DFT results

Formula, Symmetry, Case, Functional, Remark, "in-plane migration barrier, (001) plane [eV]", "E_m (3D), upper bound [eV]", "Highest saddle-point energy for solute jumps, relative to the most stable solute–vacancy pair [eV]"
trigonal Ni₂Al₃, #164, "vacancy-mediated Mg diffusion, starting from Mg_Ni + V_Ni, lowest-energy pair with Mg moved to the Al site", PBEsol on r2SCAN geometries, not checked against measurements; an upper bound; activation energies built on it missed their lab check, 2.36, 3.12, 1.52